Relaxed structures from a DFT study of Ga on As's site near the interface of Al2O3 on In0.5Ga0.5As(110)

They can include metastable forms and reference structures, such as a clean host or a free molecule. Learned potentials proposed many of the starting structures, and made any amorphous part.

A periodic cell (Al60As53Ga31H4In24O90), relaxed in r2SCAN:
262
Lattice="11.849 0 0 0 12.4576 0 0.4713 -0.3127 30.4117" pbc="T T T"
As 1.62 8.239 0.188
As 7.365 8.269 0.187
As 1.576 4.139 0.309
As 1.627 12.45 0.321
As 7.813 4.166 0.447
Ga 3.059 6.179 0.526
Ga 9.076 1.934 0.666
Ga 8.906 6.466 0.679
Ga 8.931 10.056 0.727
Ga 2.717 10.306 0.835
As 7.721 12.312 0.809
Ga 2.722 2.102 0.942
H 8.523 12.314 2.095
In 0.274 8.218 2.443
In 6.101 4.164 2.513
In 6.035 8.208 2.469
In 0.168 12.36 2.514
In 0.21 4.122 2.562
As 4.408 6.154 2.609
As 10.431 6.205 2.592
As 10.451 10.244 2.634
As 4.389 10.257 2.622
As 10.472 2.02 2.671
As 4.426 2.125 2.686
In 5.825 12.404 2.713
As 7.648 4.087 4.633
Ga 8.994 6.183 4.63
As 1.733 8.197 4.627
As 7.626 8.249 4.571
Ga 9.007 10.3 4.648
As 1.719 12.381 4.648
Ga 8.972 1.994 4.667
Ga 3.126 6.138 4.718
Ga 3.057 10.288 4.717
As 7.602 12.365 4.667
Ga 3.058 2.029 4.786
As 1.668 4.1 4.846
In 6.043 4.052 6.727
As 4.51 6.168 6.732
As 10.292 6.2 6.732
In 0.112 8.223 6.683
In 6.07 8.242 6.676
As 10.364 10.3 6.707
In 0.125 12.37 6.728
As 10.31 1.939 6.754
As 4.466 1.958 6.799
As 4.439 10.284 6.752
In 6.044 12.345 6.77
In 11.776 4.087 6.94
Ga 3.073 6.158 8.74
Ga 8.946 1.923 8.826
Ga 1.93 4.049 8.79
As 7.634 4.032 8.814
Ga 8.936 6.157 8.804
As 1.714 8.219 8.75
As 7.616 8.233 8.786
Ga 3.052 10.272 8.807
Ga 9.013 10.276 8.779
As 1.715 12.329 8.807
Ga 3.064 1.938 8.88
As 7.611 12.311 8.851
In 11.766 3.986 10.688
As 4.48 6.12 10.785
In 11.968 8.186 10.822
As 10.344 10.251 10.85
As 4.47 1.896 10.917
As 10.28 1.876 10.919
In 6.01 4.003 10.877
As 10.307 6.138 10.867
In 6.045 8.188 10.878
As 4.44 10.242 10.86
In 6.041 12.302 10.949
In 11.969 12.314 10.88
As 1.716 4.008 12.736
Ga 3.101 6.082 12.797
Ga 8.916 6.052 12.936
As 1.739 8.158 12.877
Ga 3.132 10.229 12.941
Ga 8.907 10.274 12.864
As 1.752 12.289 12.946
Ga 3.096 1.928 12.965
Ga 8.931 1.914 13.023
As 7.552 3.991 13.003
As 7.601 8.153 12.972
As 7.547 12.318 13.069
In 11.819 8.142 14.797
As 10.275 10.207 14.845
In 12.035 4 14.929
As 10.343 6.006 14.936
As 4.338 6.066 14.936
In 11.883 12.242 14.905
As 10.464 1.935 14.987
As 4.482 10.235 15.044
As 4.425 1.922 15.122
In 5.981 4.007 15.139
In 5.992 8.105 15.057
In 6.161 -0.114 15.355
Ga 2.56 6.328 16.633
Ga 2.748 9.927 16.765
Ga 8.943 10.233 16.908
Ga 2.816 1.945 16.999
As 7.914 3.779 16.989
Ga 9.002 5.978 17.016
As 1.67 12.212 16.97
As 1.07 8.175 17.077
As 1.482 4.147 17.247
As 7.585 8.028 17.175
Ga 9.607 1.738 17.32
As 7.819 -0.065 17.427
O 3.561 6.661 18.229
H 3.487 9.487 18.202
H 7.177 3.872 18.312
O 10.368 10.008 18.272
O 10.795 2.835 18.454
O 9.968 5.551 18.836
O 3.418 1.472 18.896
O 10.495 0.504 19.005
O 4.988 4.12 19.104
Al 11.338 4.45 19.077
Al 11.024 11.365 19.184
Al 2.133 0.155 19.307
Al 3.825 5.377 19.377
Al 3.867 8.006 19.355
Al 7.076 8.484 19.618
O 5.272 9.104 19.574
Al 9.773 9.139 19.719
O 8.088 9.913 19.673
O 0.817 11.206 19.771
O 8.8 7.698 19.862
Al 11.178 1.844 19.955
Al 4.027 2.745 19.963
O 6.304 11.617 20.079
O 2.796 4.157 20.197
Al 9.009 6.062 20.237
O 3.256 11.283 20.207
O 1.124 1.392 20.261
O 2.298 8.385 20.295
O 5.943 2.352 20.414
Al 6.251 4.072 20.359
O 0.7 5.724 20.381
O 4.557 6.647 20.401
Al 4.917 10.642 20.376
O 7.357 5.434 20.502
Al 1.931 10.118 20.531
O 10.953 3.63 20.73
O 11.307 8.578 20.661
Al 8.128 11.244 20.75
Al 6.334 0.729 20.765
O 10.102 10.788 20.751
Al 0.808 7.422 20.857
O 8.068 0.578 21.104
O 6.752 7.989 21.396
Al 1.674 4.659 21.468
Al 5.909 6.404 21.546
O 10.687 1.217 21.676
O 3.561 2.198 21.654
Al 1.874 1.827 21.787
O 5.417 4.587 21.856
O 9.839 5.969 21.856
Al 11.214 9.991 21.96
O 5.248 0.446 22.074
O 5.008 10.217 22.133
Al 9.033 1.45 22.233
Al 10.226 4.242 22.229
O 1.227 9.996 22.151
O 7.786 10.53 22.387
O 1.156 3.244 22.506
O 8.764 3.183 22.606
Al 6.498 9.285 22.555
O 2.633 5.484 22.696
O 0.585 7.11 22.684
O 1.439 0.541 22.954
Al 4.832 2.013 22.982
Al 10.645 7.193 22.983
Al 11.491 0.456 23.05
O 5.183 6.661 23.127
O 10.444 8.922 23.168
Al 4.335 5.082 23.31
O 11.064 11.278 23.292
Al 4.778 11.645 23.252
O 8.96 0.478 23.714
O 11.149 4.431 23.708
Al 1.985 9.706 23.719
O 2.904 8.223 23.831
O 6.467 2.01 23.878
Al 1.974 6.664 23.896
Al 7.979 11.424 23.943
O 4.295 3.465 24.022
Al 7.616 3.344 24.107
O 3.224 10.941 24.141
O 4.104 0.785 24.157
O 6.17 8.768 24.185
O 6.281 11.735 24.194
Al 0.482 3.041 24.282
O 11.202 1.601 24.356
Al 4.545 7.695 24.392
Al 2.361 0.61 24.487
O 6.935 4.796 24.647
O 10.14 6.756 24.613
Al 10.734 10.073 24.59
O 3.623 6.063 24.895
O 0.713 9.717 24.911
O 2.078 2.288 24.953
O 8.88 10.31 24.952
Al 9.531 1.321 25.231
Al 6.032 0.718 25.273
O 8.842 2.962 25.346
Al 11.247 5.382 25.251
O 0.925 6.435 25.381
Al 3.719 2.837 25.562
O 12.095 3.88 25.844
Al 6.572 8.549 25.904
O 2.066 -0.149 26.042
O 7.743 0.518 25.965
Al 3.339 11.077 25.981
O 7.546 7.052 26.074
O 4.835 8.22 26.118
Al 9.297 7.077 26.155
O 5.036 1.852 26.334
Al 6.869 5.354 26.282
O 4.949 11.512 26.308
O 10.79 10.361 26.365
Al 3.801 5.656 26.63
O 3.012 4.03 26.727
O 10.231 5.698 26.762
O 2.535 9.758 26.828
Al 0.667 9.986 26.768
Al 9.003 10.143 26.784
O 10.12 1.466 26.879
O 7.155 9.864 26.924
O 5.391 5.484 27.074
Al 1.199 6.854 27.134
Al 9.007 3.094 27.153
Al 1.336 3.705 27.22
O 9.47 8.414 27.287
O 2.916 7.006 27.422
O 7.754 4.354 27.478
Al 3.754 8.608 27.51
O 12.166 8.313 27.58
Al 7.936 0.383 27.732
Al 5.773 10.778 27.694
Al 1.772 0.365 27.823
O 0.966 2.028 27.828
O 0.775 5.298 27.947
O 0.511 11.502 27.962
O 9.096 11.512 27.978
Al 4.974 1.26 28.087
O 3.409 0.592 28.247
O 6.298 -0.076 28.299
Al 11.105 1.902 28.257
O 8.062 2.035 28.271
O 10.419 3.551 28.319
Al 10.886 5.248 28.354
O 4.758 9.618 28.478
Al 10.684 8.287 28.627
Al 10.739 11.521 28.798
Al 6.97 3.366 28.85
O 5.444 2.627 29.016
O 10.532 6.639 29.358
O 10.711 0.749 29.513
O 10.591 9.848 29.494
H 4.579 5.827 29.772

A periodic cell (Al60As53Ga31H4In24O90), relaxed in r2SCAN:
262
Lattice="11.849 0 0 0 12.4576 0 0.4713 -0.3127 30.4117" pbc="T T T"
As 1.625 8.246 0.179
As 7.362 8.259 0.188
As 1.635 0.009 0.306
As 1.589 4.151 0.3
As 7.805 4.151 0.439
Ga 3.07 6.192 0.522
Ga 9.069 1.919 0.666
Ga 8.9 6.451 0.675
Ga 8.932 10.037 0.732
Ga 2.725 10.316 0.809
As 7.721 12.299 0.808
Ga 2.74 2.117 0.926
H 8.527 12.301 2.091
In 0.28 8.227 2.437
In 6.106 4.18 2.513
In 6.04 8.222 2.471
In 0.177 12.375 2.5
In 0.222 4.136 2.554
As 4.413 6.17 2.609
As 10.437 6.213 2.583
As 4.395 10.275 2.597
As 10.462 10.256 2.627
As 10.48 2.034 2.658
As 4.435 2.141 2.68
In 5.831 12.419 2.712
As 1.731 -0.046 4.632
As 7.66 4.12 4.627
Ga 9.011 6.212 4.627
As 1.741 8.225 4.621
As 7.641 8.278 4.564
Ga 9.023 10.329 4.644
Ga 8.983 2.026 4.654
Ga 3.134 6.168 4.719
Ga 3.065 10.316 4.69
As 7.617 12.395 4.658
Ga 3.07 2.06 4.778
As 1.679 4.13 4.84
In 0.141 -0.041 6.714
As 10.324 1.985 6.734
In 6.057 4.101 6.723
As 4.518 6.212 6.734
As 10.312 6.238 6.727
In 0.129 8.262 6.687
In 6.085 8.281 6.668
As 4.458 10.327 6.712
As 10.384 10.344 6.701
In 6.065 -0.071 6.762
As 4.489 2 6.787
In 11.797 4.123 6.947
As 1.743 -0.066 8.783
As 7.635 -0.085 8.841
Ga 8.964 1.988 8.805
Ga 1.962 4.109 8.777
As 7.651 4.096 8.808
Ga 3.094 6.223 8.759
Ga 8.958 6.217 8.799
As 1.734 8.281 8.753
As 7.638 8.292 8.774
Ga 3.076 10.332 8.76
Ga 9.035 10.336 8.773
Ga 3.096 1.999 8.869
In 11.796 4.075 10.687
As 4.504 6.2 10.797
In 11.998 8.264 10.837
As 4.474 10.321 10.791
As 10.374 10.326 10.84
In 6.072 -0.077 10.942
In 11.994 -0.064 10.852
As 4.502 1.977 10.919
As 10.315 1.962 10.883
In 6.045 4.091 10.885
As 10.336 6.221 10.865
In 6.074 8.262 10.869
As 1.744 4.09 12.735
Ga 3.12 6.171 12.809
Ga 3.156 10.32 12.849
As 1.764 -0.085 12.92
As 1.764 8.251 12.897
Ga 8.949 10.347 12.859
As 7.616 -0.037 13.039
Ga 3.121 2.005 12.964
Ga 8.968 2.028 12.984
As 7.607 4.11 13.004
Ga 8.99 6.172 12.966
As 7.631 8.241 12.964
In 11.863 -0.117 14.856
In 12.06 4.094 14.925
As 4.364 6.149 14.945
In 11.963 8.316 14.936
As 10.289 10.281 14.865
As 4.57 10.385 14.866
As 10.466 2.045 14.96
As 10.446 6.164 14.981
In 5.993 8.205 15.028
As 4.439 2.005 15.129
In 6.002 4.083 15.115
In 6.22 -0.008 15.305
Ga 2.621 6.457 16.67
Ga 3.027 10.324 16.736
As 1.609 -0.084 16.919
Ga 8.92 10.267 16.911
Ga 2.8 2.035 17
As 7.92 3.835 16.974
Ga 9.025 6.021 16.995
As 1.396 8.489 17.147
As 7.57 8.057 17.155
Ga 9.599 1.786 17.289
As 1.493 4.263 17.251
As 7.816 -0.01 17.428
H 3.996 10.459 17.981
H 7.175 3.982 18.286
O 3.589 6.623 18.315
O 10.326 9.981 18.276
O 10.825 2.811 18.442
O 9.973 5.536 18.845
O 3.401 1.44 18.89
O 10.465 0.478 19.031
O 4.982 4.051 19.132
Al 11.341 4.43 19.073
Al 10.979 11.336 19.194
Al 2.103 0.133 19.279
Al 3.792 5.27 19.392
Al 3.856 7.833 19.567
Al 7.035 8.428 19.603
O 5.157 9.012 19.567
Al 9.736 9.091 19.711
O 8.042 9.86 19.671
O 0.785 11.17 19.725
O 8.759 7.649 19.868
Al 11.167 1.812 19.955
Al 4.023 2.669 19.984
O 6.262 11.551 20.061
O 2.768 4.069 20.216
Al 8.997 6.015 20.242
O 3.193 11.27 20.247
O 1.106 1.351 20.268
O 2.293 8.352 20.345
Al 4.849 10.599 20.319
O 5.935 2.282 20.409
Al 6.244 3.999 20.389
O 0.707 5.688 20.396
O 7.345 5.373 20.529
O 4.514 6.485 20.518
Al 1.879 10.096 20.531
O 10.939 3.597 20.728
O 11.282 8.53 20.655
Al 6.31 0.658 20.757
O 10.063 10.732 20.754
Al 8.095 11.182 20.756
Al 0.781 7.381 20.887
O 8.041 0.508 21.106
O 6.69 7.933 21.38
Al 1.656 4.6 21.484
Al 5.932 6.307 21.6
O 10.666 1.18 21.685
O 3.548 2.137 21.673
Al 1.858 1.77 21.795
O 5.442 4.485 21.912
O 9.82 5.919 21.864
Al 11.171 9.939 21.965
O 5.238 0.397 22.078
O 1.181 9.953 22.149
O 4.969 10.17 22.096
Al 9.007 1.39 22.23
Al 10.204 4.186 22.234
O 7.752 10.466 22.387
O 1.135 3.187 22.519
Al 6.447 9.238 22.538
O 8.738 3.126 22.602
O 2.618 5.425 22.71
O 0.561 7.063 22.701
O 1.414 0.487 22.962
Al 4.819 1.958 22.998
Al 10.619 7.138 22.997
Al 11.465 0.407 23.055
O 5.191 6.581 23.17
O 10.413 8.867 23.17
Al 4.75 11.589 23.236
Al 4.317 5.014 23.335
O 11.028 11.227 23.292
O 8.931 0.421 23.713
O 11.124 4.377 23.715
Al 1.958 9.652 23.712
O 2.884 8.167 23.82
O 6.446 1.95 23.893
Al 1.955 6.606 23.909
Al 7.95 11.365 23.942
O 4.27 3.404 24.047
Al 7.592 3.285 24.109
O 3.203 10.879 24.137
O 4.081 0.722 24.161
O 6.129 8.725 24.175
O 6.251 11.67 24.188
Al 0.458 2.983 24.294
O 11.177 1.544 24.366
Al 4.52 7.639 24.4
Al 2.338 0.557 24.492
O 6.928 4.745 24.648
O 10.115 6.703 24.622
Al 10.708 10.022 24.592
O 3.589 6.014 24.907
O 0.688 9.664 24.907
O 2.054 2.232 24.966
O 8.854 10.253 24.953
Al 9.5 1.26 25.234
Al 5.998 0.645 25.282
O 8.819 2.904 25.347
Al 11.222 5.328 25.26
O 0.899 6.384 25.388
Al 3.694 2.779 25.583
O 12.072 3.828 25.852
Al 6.548 8.507 25.894
O 2.045 -0.208 26.045
O 7.719 0.455 25.966
Al 3.321 11.022 25.976
O 7.521 7.009 26.069
O 4.814 8.17 26.121
Al 9.272 7.029 26.162
O 5.019 1.797 26.342
Al 6.85 5.307 26.279
O 4.931 11.466 26.306
O 10.767 10.316 26.364
Al 3.776 5.603 26.641
O 2.988 3.978 26.741
O 10.203 5.648 26.768
O 2.516 9.704 26.823
Al 0.648 9.94 26.766
Al 8.979 10.095 26.785
O 10.092 1.409 26.882
O 7.131 9.816 26.922
O 5.37 5.428 27.069
Al 1.176 6.807 27.139
Al 8.985 3.045 27.152
Al 1.312 3.657 27.231
O 9.448 8.368 27.29
O 2.894 6.955 27.43
O 7.735 4.308 27.477
Al 3.731 8.559 27.517
O 12.144 8.268 27.579
Al 7.919 0.335 27.734
Al 5.753 10.732 27.695
Al 1.756 0.313 27.833
O 0.947 1.978 27.832
O 0.749 5.252 27.951
O 0.494 11.45 27.963
O 9.075 11.461 27.982
Al 4.961 1.214 28.093
O 3.396 0.547 28.236
O 6.279 -0.125 28.303
Al 11.085 1.85 28.252
O 8.037 1.989 28.271
O 10.4 3.499 28.316
Al 10.86 5.199 28.359
O 4.733 9.578 28.48
Al 10.664 8.246 28.628
Al 10.721 11.476 28.796
Al 6.951 3.325 28.853
O 5.427 2.581 29.027
O 10.516 6.598 29.358
O 10.698 0.703 29.511
O 10.581 9.807 29.494
H 4.597 5.841 29.773

A periodic cell (Al60As53Ga31H4In24O90, charge +3, net moment 1 μB), relaxed in r2SCAN:
262
Lattice="11.849 0 0 0 12.4576 0 0.4713 -0.3127 30.4117" pbc="T T T"
As 1.631 8.219 0.189
As 7.359 8.276 0.176
As 1.625 4.127 0.274
As 1.642 12.419 0.32
As 7.823 4.165 0.431
Ga 3.083 6.175 0.507
Ga 9.079 1.927 0.625
Ga 8.903 6.473 0.645
Ga 8.929 10.062 0.706
Ga 2.741 10.281 0.817
As 7.728 12.309 0.805
Ga 2.744 2.072 0.905
H 8.534 12.319 2.088
In 0.271 8.219 2.422
In 0.18 4.114 2.453
In 6.125 4.15 2.479
In 6.062 8.192 2.452
In 0.174 12.343 2.489
As 4.437 6.146 2.593
As 10.431 6.206 2.574
As 4.413 10.237 2.623
As 10.441 10.244 2.633
As 10.471 2.005 2.655
As 4.454 2.11 2.664
In 5.837 12.386 2.679
Ga 8.974 1.97 4.639
As 7.652 4.065 4.632
Ga 9.021 6.143 4.613
As 1.737 8.193 4.607
As 7.652 8.221 4.575
Ga 9.005 10.281 4.64
As 1.723 12.36 4.634
Ga 3.068 1.991 4.727
As 1.723 4.093 4.714
Ga 3.151 6.155 4.675
Ga 3.071 10.272 4.691
As 7.578 12.364 4.683
In 11.787 4.027 6.629
In 6.052 4.057 6.718
As 4.519 6.175 6.707
In 0.126 8.217 6.652
In 6.097 8.237 6.661
As 4.446 10.283 6.746
As 10.349 10.276 6.708
In 0.123 12.326 6.689
As 10.317 1.906 6.769
As 4.395 2.007 6.822
As 10.337 6.172 6.752
In 6.026 12.355 6.787
Ga 3.079 6.146 8.689
As 1.699 8.189 8.742
As 7.628 4 8.815
Ga 1.878 4.055 8.809
Ga 8.965 6.087 8.809
As 7.63 8.181 8.784
Ga 3.085 10.204 8.797
Ga 9.005 10.234 8.773
As 1.66 12.231 8.812
Ga 3.016 1.768 8.879
Ga 8.964 1.916 8.855
As 7.612 12.309 8.853
As 4.443 6.072 10.779
In 11.966 8.133 10.82
As 10.328 10.198 10.842
As 4.398 1.918 10.911
In 11.84 3.873 10.852
In 6.014 3.983 10.877
As 10.356 6.054 10.851
In 6.04 8.134 10.859
As 4.437 10.208 10.859
In 6.008 12.284 10.913
In 11.948 12.253 10.916
As 10.273 1.826 10.968
Ga 3.112 6.033 12.833
Ga 8.883 10.201 12.839
As 1.72 3.961 12.865
Ga 8.946 5.975 12.938
As 1.727 8.095 12.872
As 7.603 8.079 12.944
Ga 3.109 10.161 12.933
Ga 3.076 1.878 13.015
As 7.55 3.938 13.009
As 1.746 12.236 12.957
Ga 8.903 1.854 13.07
As 7.505 12.267 13.054
In 11.824 8.077 14.801
As 10.278 10.155 14.806
In 11.901 12.18 14.939
In 12.012 3.956 15.034
As 4.369 6.019 14.955
As 10.326 5.958 14.963
As 4.432 10.113 15.028
As 4.413 1.903 15.144
As 10.445 1.854 15.052
In 6.031 8.038 15.062
In 6.017 3.95 15.168
In 5.99 12.241 15.256
Ga 2.585 6.324 16.648
Ga 2.715 9.91 16.789
Ga 8.98 10.045 16.878
Ga 2.811 1.969 17.032
As 1.688 12.215 16.972
As 7.94 3.698 17.056
Ga 9.028 5.911 17.081
As 1.054 8.149 17.084
As 7.917 12.275 17.089
As 7.584 7.946 17.199
As 1.511 4.162 17.279
Ga 9.732 1.79 17.444
O 3.572 6.688 18.237
H 3.489 9.512 18.189
H 7.167 3.803 18.349
O 10.371 10.038 18.261
O 10.905 2.906 18.5
O 3.415 1.503 18.893
O 9.975 5.578 18.865
O 10.464 0.579 18.964
O 5 4.152 19.112
Al 11.386 4.535 19.179
Al 11.01 11.417 19.168
Al 2.137 0.181 19.324
Al 3.842 5.411 19.398
Al 3.874 8.034 19.371
O 5.277 9.147 19.549
Al 7.074 8.527 19.634
O 8.086 9.968 19.64
Al 9.781 9.176 19.723
O 0.8 11.251 19.765
O 8.798 7.744 19.862
Al 11.2 1.899 20.004
Al 4.032 2.777 19.97
O 6.305 11.699 19.981
O 2.799 4.193 20.2
O 3.248 11.309 20.182
O 1.128 1.418 20.272
Al 9 6.108 20.262
O 2.287 8.413 20.277
Al 4.931 10.701 20.343
O 5.95 2.38 20.41
Al 6.254 4.102 20.383
O 0.682 5.732 20.371
O 4.561 6.689 20.413
O 7.354 5.47 20.501
Al 1.917 10.148 20.524
O 11.311 8.618 20.646
O 10.101 10.831 20.733
Al 6.335 0.761 20.78
O 10.936 3.659 20.777
Al 8.145 11.267 20.767
Al 0.8 7.448 20.858
O 8.075 0.603 21.085
O 6.75 8.028 21.395
Al 1.685 4.682 21.488
Al 5.91 6.438 21.561
O 10.679 1.223 21.668
O 3.566 2.221 21.651
Al 1.881 1.851 21.804
O 5.416 4.62 21.864
O 9.829 6.004 21.87
Al 11.214 10.024 21.962
O 5.239 0.458 22.064
O 1.224 10.024 22.144
O 5.019 10.258 22.093
Al 9.026 1.474 22.238
Al 10.195 4.276 22.265
O 7.782 10.563 22.385
O 1.158 3.27 22.512
O 8.744 3.204 22.615
Al 6.489 9.319 22.559
O 2.643 5.516 22.699
O 0.581 7.124 22.673
O 1.435 0.563 22.958
Al 4.826 2.028 22.993
Al 10.644 7.219 22.998
Al 11.486 0.479 23.057
O 5.189 6.691 23.138
O 10.441 8.948 23.157
Al 4.766 11.659 23.244
Al 4.346 5.108 23.332
O 11.055 11.301 23.29
O 8.953 0.498 23.711
O 11.144 4.461 23.72
Al 1.977 9.724 23.717
O 2.896 8.242 23.828
O 6.454 2.014 23.88
Al 1.974 6.683 23.904
O 4.286 3.482 24.023
Al 7.967 11.451 23.962
Al 7.588 3.356 24.122
O 3.23 10.943 24.133
O 4.094 0.795 24.151
O 6.154 8.807 24.185
O 6.264 11.742 24.188
Al 0.474 3.068 24.292
O 11.19 1.631 24.351
Al 4.538 7.724 24.397
Al 2.354 0.641 24.491
O 10.14 6.788 24.624
Al 10.725 10.094 24.593
O 6.897 4.806 24.657
O 3.626 6.086 24.903
O 0.703 9.739 24.907
O 2.071 2.315 24.962
O 8.873 10.324 24.954
Al 9.521 1.342 25.23
Al 6.003 0.712 25.286
Al 11.242 5.409 25.262
O 8.825 2.979 25.351
O 0.923 6.457 25.385
Al 3.714 2.868 25.57
O 12.083 3.903 25.853
Al 6.566 8.574 25.903
O 2.069 -0.134 26.035
O 7.729 0.516 25.958
Al 3.339 11.087 25.968
O 7.535 7.074 26.068
O 4.83 8.248 26.122
Al 9.285 7.1 26.16
O 5.019 1.866 26.341
Al 6.855 5.378 26.29
O 4.942 11.545 26.315
O 10.783 10.379 26.373
Al 3.8 5.681 26.641
O 3.008 4.057 26.735
O 10.22 5.721 26.767
O 2.529 9.777 26.824
Al 0.664 10.004 26.765
Al 8.992 10.161 26.787
O 10.109 1.48 26.879
O 7.144 9.886 26.931
O 5.387 5.509 27.102
Al 1.198 6.873 27.138
Al 8.995 3.114 27.155
Al 1.333 3.728 27.219
O 9.458 8.433 27.298
O 2.913 7.029 27.434
O 7.743 4.374 27.484
Al 3.748 8.631 27.51
O 12.164 8.332 27.589
Al 7.922 0.397 27.726
Al 5.762 10.798 27.701
Al 1.767 0.391 27.794
O 0.959 2.05 27.827
O 0.77 5.317 27.956
O 0.508 11.532 27.961
O 9.086 11.53 27.986
Al 4.958 1.275 28.094
Al 11.098 1.922 28.247
O 6.286 -0.058 28.309
O 3.387 0.62 28.277
O 8.046 2.05 28.266
O 10.407 3.567 28.326
Al 10.88 5.264 28.349
O 4.738 9.645 28.493
Al 10.679 8.304 28.622
Al 6.949 3.379 28.837
Al 10.734 11.538 28.783
O 5.428 2.637 29.037
O 10.526 6.651 29.368
O 10.704 0.773 29.516
O 10.59 9.865 29.499
H 4.619 5.838 29.772
